Calculated properties

[r2SCAN] ZrVW (011) (Imma): surface energy = 2.62 J/m²
[r2SCAN] Mn4FeGe3 (11-22) (P-31m): surface energy = 1.31 J/m²
[r2SCAN] tetragonal Fe3B (I-4), (321) surface: surface energy = 2.60 J/m²
[r²SCAN+rVV10] La2Cu2Al (201) (P4/mbm): surface energy = 1.07 J/m²
[r2SCAN] Hf4NiRh (100) (F-43m), treated as non-magnetic: surface energy = 2.15 J/m²
[r2SCAN] V6PdGa (Pm-3), (201) surface: surface energy = 2.48 J/m²
[r²SCAN+rVV10] Zn2SiS4 (112) (I-4): surface energy = 0.75 J/m²
[r2SCAN] Nb5Cu (110) (P4/mmm): surface energy = 2.29 J/m²